Calculated properties

transition-state theory on rev-vdW-DF2//r2SCAN+rVV10 gives the reaction GeH4(g) → GeH3* + H* (dissociative adsorption) at the two atoms of one dimer (bare Si and bare Si) on clean Si(001)-(2×1) under −1.5% biaxial strain (surface cell area 2.29 nm²) (remark: r2SCAN+rVV10 missed its lab check on barriers) a common logarithm of the barrier-crossing frequency per free site, in s⁻¹, from the gas at 1 Torr and 400 °C of 2.5, a common logarithm of the barrier-crossing frequency per free site, in s⁻¹, from the gas at 1 Torr and 600 °C of 2.7, a common logarithm of the barrier-crossing frequency per free site, in s⁻¹, from the gas at 1 Torr and 800 °C of 2.8, a common logarithm of the barrier-crossing frequency per free site, in s⁻¹, from the gas at 1 Torr and 1000 °C of 2.9, a log10 k (s⁻¹) for barrier crossing from the adsorbed state, 400 °C of 9.3 and a log10 k (s⁻¹) for barrier crossing from the adsorbed state, 600 °C of 10.0. transition-state theory on rev-vdW-DF2//r2SCAN+rVV10 predicts that the reaction O-SiH3* + H2O2 → O-SiH2(OH)* + H2O (oxidant's insertion; following O-H* + SiH3(NiPr2) → O-SiH3* + HNiPr2; the grafted Si is bonded to one O of the surface) on hydroxylated α-cristobalite SiO2(101) with 4.9 single silanols per nm² (surface cell area 1.63 nm²) (remark: not checked against measurements) has a common logarithm of the barrier-crossing frequency per free site, in s⁻¹, from the gas at 1 Torr and 100 °C of 1.8, a common logarithm of the barrier-crossing frequency per free site, in s⁻¹, from the gas at 1 Torr and 200 °C of 1.5, a common logarithm of the barrier-crossing frequency per free site, in s⁻¹, from the gas at 1 Torr and 300 °C of 1.3, a common logarithm of the barrier-crossing frequency per free site, in s⁻¹, from the gas at 1 Torr and 400 °C of 1.2, a log10 k_int (k_int in s⁻¹, from an intermediate) at 100 °C of -7.2 and a log10 k_int (k_int in s⁻¹, from an intermediate) at 200 °C of -3.3. transition-state theory on HSE06-D3(BJ)//r2SCAN+rVV10 with a ωB97M-V cluster correction gives the etch step (*Ge)2GeCl2 + HCl(g) → (*Ge)GeCl3 + *GeH (HCl breaking the Ge-Ge back bond; once the site has reacted with 1 Cl2) on Ge(100)-(2×1) surface with every surface dimer terminated by one Cl per atom (surface unit cell of 1.28 nm²) (remark: r2SCAN+rVV10 missed its lab check on barriers; a lower path may exist; includes the strain of a crowded layer) a log10 of the gas-surface reaction rate per open site in s⁻¹ at 1 Torr and 25 °C, gas phase as the initial state of -15.4, a log10 of the gas-surface reaction rate per open site in s⁻¹ at 1 Torr and 250 °C, gas phase as the initial state of -7.4, a log10 of the gas-surface reaction rate per open site in s⁻¹ at 1 Torr and 600 °C, gas phase as the initial state of -2.9 and a log10 k (k in s⁻¹) at 25 °C, starting from the adsorbed state of -8.8. transition-state theory on r2SCAN+rVV10 predicts that the reaction Si3H8(g) → SiH(SiH3)2* + H* (dissociative adsorption) at the two atoms of one dimer (bare Ge and bare Ge) on clean Si(001)-(2×1) (surface cell area 2.36 nm²) (remark: this method missed its lab check on barriers) has a common logarithm of the barrier-crossing frequency per free site, in s⁻¹, from the gas at 1 Torr and 400 °C of 2.4, a common logarithm of the barrier-crossing frequency per free site, in s⁻¹, from the gas at 1 Torr and 600 °C of 1.9, a common logarithm of the barrier-crossing frequency per free site, in s⁻¹, from the gas at 1 Torr and 800 °C of 1.6, a common logarithm of the barrier-crossing frequency per free site, in s⁻¹, from the gas at 1 Torr and 1000 °C of 1.4, a log10 k (s⁻¹) for barrier crossing from the adsorbed state, 400 °C of 8.9 and a log10 k (s⁻¹) for barrier crossing from the adsorbed state, 600 °C of 9.5.